Relaxed structures from a DFT study of one N atom on free-standing monolayer h-BN with a 21.8° tilt boundary of pentagons and heptagons, with B-B bonds; the relaxed defect's two sides differ

They can include metastable forms, forms that only their symmetry keeps from distorting, and reference structures, such as a clean host or a free molecule. Many lattices were held, and may come from another functional. Learned potentials proposed many of the starting structures, and made any amorphous part.

A sheet (48 B and 49 N atoms, net moment 1 μB), relaxed in r2SCAN+rVV10:
97
Lattice="13.2462 0 0 0 19.3225 0 0 0 14" pbc="T T F"
N 3.391 9.663 5.263
N 10.011 9.663 5.268
B 4.253 8.553 5.388
B 10.874 8.553 5.381
N 5.626 8.947 5.447
N 12.248 8.946 5.425
N 12.248 10.378 5.434
B 4.253 10.772 5.398
B 10.874 10.771 5.396
B 1.995 9.662 5.51
B 8.617 9.662 5.531
N 5.626 10.377 5.453
N 3.762 7.258 5.597
N 10.383 7.259 5.599
B 0.019 7.971 5.64
N 3.763 12.064 5.617
N 10.383 12.062 5.628
B 2.336 7.128 5.737
B 6.642 7.973 5.666
N 1.428 8.293 5.652
N 8.051 8.296 5.678
N 1.429 11.029 5.663
N 8.051 11.026 5.693
B 6.642 11.349 5.681
B 0.019 11.351 5.656
N 6.147 6.592 5.846
N 12.771 6.59 5.82
B 8.958 7.131 5.756
B 2.337 12.194 5.756
B 8.958 12.189 5.783
N 12.771 12.731 5.847
B 4.736 6.244 5.868
B 11.358 6.244 5.861
N 6.148 12.729 5.87
B 4.736 13.078 5.891
B 11.358 13.076 5.893
N 1.869 5.786 6.006
N 8.489 5.793 6.033
N 1.869 13.535 6.029
B 0.456 5.511 6.057
B 7.077 5.514 6.089
N 8.489 13.526 6.068
B 0.456 13.809 6.082
B 7.077 13.806 6.12
N 4.255 4.923 6.181
N 10.878 4.926 6.189
N 4.255 14.398 6.206
N 10.878 14.393 6.226
B 2.821 4.718 6.26
B 9.442 4.725 6.273
B 2.821 14.603 6.282
B 9.442 14.594 6.309
B 5.201 3.858 6.437
B 11.829 3.864 6.446
N 6.608 4.17 6.38
N 13.235 4.168 6.351
N 6.608 15.15 6.41
N 13.235 15.152 6.376
B 5.201 15.463 6.462
B 11.829 15.456 6.476
N 8.964 3.42 6.646
B 0.923 3.134 6.705
B 7.542 3.123 6.696
N 2.346 3.417 6.655
N 2.346 15.906 6.673
N 8.964 15.9 6.679
B 0.923 16.188 6.722
B 7.542 16.198 6.723
N 4.735 2.522 6.762
N 11.367 2.535 6.799
N 4.736 16.801 6.78
N 11.367 16.786 6.823
B 5.644 1.392 6.998
N 7.057 1.778 7.029
B 3.317 2.398 6.995
B 9.939 2.407 6.972
B 3.317 16.925 7.009
B 9.939 16.916 6.997
N 7.057 17.546 7.047
B 5.644 17.931 7.01
B 12.282 1.415 7.081
B 12.282 17.909 7.091
N 5.079 0.001 7.184
N 11.74 0.001 7.233
N 0.439 1.829 7.154
N 0.44 17.496 7.16
B 10.289 0.002 7.435
B 8.055 0.831 7.394
B 8.055 18.495 7.403
B 3.648 0.002 7.525
N 9.456 1.181 7.464
N 9.456 18.146 7.478
N 2.855 1.211 7.616
N 2.855 18.116 7.622
B 1.427 1.068 7.857
B 1.427 18.261 7.859
N 1.049 0.004 8.737

A sheet (48 B and 49 N atoms, net moment 1 μB), relaxed in r2SCAN+rVV10:
97
Lattice="13.2462 0 0 0 19.3225 0 0 0 14" pbc="T T F"
N 1.043 0.012 5.87
N 10.025 9.658 6.124
N 3.389 9.657 6.164
B 4.256 8.557 6.337
B 10.889 8.555 6.309
N 5.633 8.944 6.348
N 5.633 10.373 6.337
B 4.256 10.761 6.318
B 10.889 10.762 6.296
N 12.263 8.945 6.371
B 8.637 9.659 6.441
N 12.263 10.372 6.362
B 2.011 9.659 6.518
N 10.395 7.285 6.618
N 8.063 8.314 6.645
N 8.063 11.005 6.631
B 6.651 11.322 6.634
N 10.395 12.035 6.594
N 3.767 7.296 6.69
B 0.028 8.006 6.716
B 6.652 7.999 6.654
N 1.437 8.324 6.743
N 1.437 10.997 6.724
B 0.028 11.315 6.696
N 3.766 12.026 6.653
B 1.427 1.044 6.781
B 8.971 7.165 6.783
B 8.971 12.155 6.759
B 1.427 18.29 6.766
N 6.157 6.643 6.937
B 2.347 7.184 6.899
B 2.348 12.139 6.865
N 6.157 12.68 6.902
N 2.854 1.185 7.012
B 4.746 6.309 7.018
B 11.368 6.303 6.984
N 12.778 6.652 6.987
N 12.778 12.671 6.956
B 4.746 13.016 6.977
B 11.368 13.02 6.954
N 2.855 18.145 6.993
B 3.661 0.004 7.13
N 8.499 5.85 7.127
N 8.499 13.473 7.095
B 7.089 5.578 7.201
N 1.878 13.444 7.239
B 7.088 13.746 7.166
N 10.885 4.999 7.338
B 0.465 5.604 7.307
N 1.877 5.881 7.282
B 0.466 13.721 7.268
N 10.885 14.325 7.303
B 9.45 14.534 7.335
B 9.45 4.789 7.368
N 4.267 5.011 7.401
N 4.267 14.314 7.355
B 2.832 14.515 7.415
B 3.329 16.902 7.429
N 5.088 0.001 7.513
N 0.445 1.81 7.479
B 3.329 2.424 7.462
B 5.216 3.93 7.545
B 11.84 3.935 7.544
N 6.619 4.24 7.492
B 2.832 4.81 7.46
N 6.619 15.083 7.456
N 13.24 15.061 7.532
B 5.216 15.395 7.506
B 11.84 15.389 7.51
N 0.445 17.516 7.454
B 12.287 1.416 7.633
N 4.75 2.563 7.64
B 0.93 3.182 7.604
N 2.352 3.472 7.615
N 13.24 4.264 7.571
N 2.352 15.853 7.574
N 8.971 15.852 7.627
B 0.93 16.143 7.567
B 7.55 16.159 7.638
N 4.75 16.761 7.608
B 5.651 17.92 7.64
B 12.287 17.908 7.616
N 11.743 0 7.734
B 5.651 1.404 7.657
N 11.383 2.573 7.704
B 7.55 3.164 7.668
N 8.971 3.471 7.66
N 11.383 16.75 7.678
N 7.06 1.79 7.808
B 9.953 2.436 7.842
B 9.953 16.886 7.816
N 7.059 17.532 7.788
B 10.303 -0.001 8.025
B 8.065 18.498 8.041
B 8.065 0.821 8.051
N 9.465 1.161 8.13
N 9.465 18.158 8.115

A sheet (48 B and 49 N atoms, net moment 3 μB), relaxed in r2SCAN+rVV10:
97
Lattice="13.2462 0 0 0 19.3225 0 0 0 14" pbc="T T F"
N 0.28 0.001 5.469
N 3.397 9.661 6.315
N 10.02 9.661 6.313
B 4.26 8.553 6.45
B 10.883 8.553 6.45
N 5.634 8.946 6.498
N 12.257 8.946 6.499
N 5.634 10.377 6.499
N 12.257 10.377 6.499
B 4.26 10.769 6.452
B 10.883 10.769 6.451
B 2.005 9.661 6.593
B 8.628 9.661 6.591
N 3.769 7.265 6.694
N 10.393 7.265 6.694
B 0.027 7.979 6.747
B 6.65 7.979 6.744
B 0.027 11.343 6.748
B 6.65 11.343 6.747
N 3.769 12.057 6.698
N 10.392 12.057 6.696
N 1.437 8.3 6.758
N 8.06 8.3 6.756
N 1.437 11.022 6.76
N 8.06 11.022 6.758
B 2.345 7.14 6.855
B 8.968 7.14 6.855
B 2.344 12.182 6.859
B 8.968 12.182 6.856
B 4.744 6.257 6.986
B 11.367 6.258 6.989
N 6.156 6.603 6.952
N 12.779 6.603 6.955
N 6.156 12.719 6.955
N 12.779 12.719 6.957
B 4.743 13.065 6.99
B 11.367 13.064 6.991
B 0.464 5.532 7.217
B 7.087 5.532 7.214
N 1.876 5.808 7.156
N 8.499 5.808 7.156
N 1.875 13.514 7.16
N 8.499 13.514 7.158
B 0.464 13.79 7.22
B 7.087 13.79 7.216
N 4.263 4.945 7.329
N 10.887 4.946 7.333
N 4.263 14.377 7.333
N 10.886 14.377 7.334
B 2.828 4.743 7.406
B 9.451 4.744 7.408
B 2.828 14.579 7.41
B 9.451 14.579 7.408
N 6.619 4.193 7.52
N 13.242 4.194 7.525
N 6.618 15.129 7.522
N 13.242 15.129 7.527
B 5.213 3.883 7.583
B 11.837 3.883 7.59
B 5.213 15.439 7.587
B 11.836 15.439 7.59
B 0.929 3.142 7.828
B 7.552 3.141 7.821
N 2.35 3.439 7.779
N 8.973 3.439 7.778
N 2.349 15.883 7.782
N 8.972 15.884 7.777
B 0.929 16.18 7.829
B 7.552 16.182 7.821
N 4.75 2.547 7.899
N 11.373 2.547 7.905
N 4.749 16.776 7.901
N 11.373 16.775 7.904
B 5.659 1.406 8.091
B 12.283 1.406 8.1
N 0.446 1.793 8.142
N 7.068 1.791 8.128
B 3.323 2.417 8.075
B 9.946 2.417 8.075
B 3.322 16.906 8.076
B 9.945 16.906 8.074
N 0.445 17.53 8.142
N 7.068 17.532 8.127
B 5.659 17.917 8.092
B 12.282 17.916 8.1
N 5.111 0 8.232
N 11.733 0 8.238
B 3.671 0.001 8.469
B 10.293 0 8.469
B 1.441 0.831 8.471
B 8.063 0.83 8.46
N 2.841 1.179 8.531
N 9.462 1.178 8.527
N 2.84 18.145 8.529
N 9.462 18.145 8.526
B 1.441 18.493 8.468
B 8.063 18.493 8.46

A sheet (48 B and 49 N atoms, net moment 1 μB), relaxed in r2SCAN+rVV10:
97
Lattice="13.2462 0 0 0 19.3225 0 0 0 14" pbc="T T F"
N 3.413 9.629 5.292
B 4.296 8.528 5.431
N 10.039 9.582 5.397
B 4.257 10.748 5.419
N 5.671 8.92 5.485
N 12.259 10.331 5.512
N 5.632 10.354 5.486
B 10.878 10.707 5.453
B 10.921 8.489 5.585
N 12.286 8.903 5.597
B 2.022 9.643 5.579
B 8.643 9.601 5.636
N 3.743 12.043 5.616
N 10.353 11.997 5.618
N 3.829 7.24 5.702
N 1.431 11.006 5.698
N 8.04 10.969 5.733
B 0.017 11.316 5.69
B 6.632 11.324 5.709
B 2.318 12.184 5.743
B 6.7 7.947 5.76
N 8.109 8.238 5.823
N 1.479 8.285 5.808
B 8.927 12.136 5.785
N 12.74 12.689 5.835
N 10.466 7.197 5.871
B 0.074 7.953 5.851
N 6.106 12.708 5.872
B 11.317 13.013 5.873
B 4.694 13.075 5.869
B 4.828 6.252 6.018
N 6.24 6.567 5.959
B 2.41 7.144 5.951
B 9.037 7.076 5.966
N 1.828 13.535 5.952
N 8.428 13.476 6.047
B 0.411 13.787 6.014
N 12.854 6.578 6.131
B 7.015 13.789 6.107
N 4.188 14.414 6.122
B 2.756 14.64 6.131
N 8.596 5.731 6.238
B 11.455 6.189 6.176
N 10.807 14.313 6.201
B 7.178 5.488 6.254
B 9.371 14.531 6.296
N 13.162 15.126 6.255
N 1.969 5.86 6.423
N 6.515 15.14 6.385
B 11.748 15.372 6.411
B 5.105 15.495 6.393
N 2.257 15.988 6.352
B 0.829 16.229 6.407
B 9.566 4.658 6.51
N 11.015 4.845 6.51
N 4.375 4.976 6.464
B 0.559 5.566 6.52
N 6.718 4.154 6.572
B 3.167 17.083 6.625
N 0.296 17.566 6.629
B 5.308 3.901 6.724
N 8.864 15.823 6.689
B 7.448 16.17 6.721
N 4.614 16.863 6.653
N 9.095 3.34 6.842
B 2.969 4.861 6.755
N 11.251 16.66 6.79
B 7.646 3.083 6.863
B 11.998 3.791 6.871
B 12.132 17.792 6.852
B 5.552 17.959 6.949
N 2.624 18.399 6.922
B 1.173 18.67 6.867
N 11.58 2.37 7.044
N 0.123 4.267 7.019
B 9.837 16.809 7.029
N 6.959 17.524 7.05
N 0.564 0.675 7.128
B 12.347 1.02 7.095
B 5.668 1.409 7.149
N 7.099 1.751 7.14
B 10.081 2.294 7.147
N 4.815 2.601 7.12
N 11.572 19.12 7.105
N 5.026 0.043 7.155
B 3.545 0.123 7.318
B 8.061 0.774 7.479
B 3.447 2.554 7.544
N 2.554 3.698 7.454
B 7.974 18.434 7.461
B 10.192 19.179 7.458
N 9.476 1.084 7.558
N 9.355 18.025 7.551
B 1.138 3.537 7.734
N 2.893 1.283 7.881
B 1.443 1.425 7.951
N 0.883 2.513 8.708
